{"compound": "Sr₃Ca₂ZrIr", "space_group": "P4/nmm", "system": "wavelength: 633, thickness: 10", "method": "r2SCAN", "volume-normalized absorption cross-section of a small spherical particle in water, averaged over λ = 400–700 nm [μm² per μm³]": 43.5, "volume-normalized absorption cross-section of a small spherical particle in water, averaged over λ = 700–1350 nm [μm² per μm³]": 9.4, "imaginary part of the interband dielectric function averaged over 800–2500 nm": 25.8}
{"compound": "Nb₂Be₁₇", "space_group": "R3̄m", "system": "wavelength: 633, thickness: 10", "method": "PBEsol", "volume-normalized absorption cross-section of a small spherical particle in water, averaged over λ = 400–700 nm [μm² per μm³]": 14.6, "volume-normalized absorption cross-section of a small spherical particle in water, averaged over λ = 700–1350 nm [μm² per μm³]": 5.8, "imaginary part of the interband dielectric function averaged over 800–2500 nm": 34.8}